DFT results

gas-phase DEA reaction CH2FCHF2 + e⁻ → CHF2CHF + H⁻, parent molecule: 1,1,2-trifluoroethane by B2GP-PLYP-D3(BJ)//ωB97X-D3(BJ) (remark: not checked against measurements) => Eth (thermochemical, 0 K) 3.69 eV